First-principles data

compound, space group, case, method, remark, substitution energy E_sub [eV]
tetragonal WSi2, I4/mmm, "V substituting for W, under -2.4% of biaxial strain in the (001) plane, 1 in 9", PET-OMAD-S (machine-learned potential), -, -0.46
willemite-II trisilicon tetranitride, -, "O atom occupying a N lattice site, 1/16 substitution", PBE+D3, doubtful: it includes the strain energy of another functional's geometry, 0.92
YScSi2O7, "C2, No. 5", "Bi atom occupying a Si lattice site, 1/6 substitution", r²SCAN+D3(BJ)-ATM, doubtful: it includes the strain energy of another functional's geometry, 8.35
ordered Rb0.5K0.5H, "R-3m, No. 166", "Ba atom occupying a K lattice site, 1/7 substitution", PBE, -, 0.34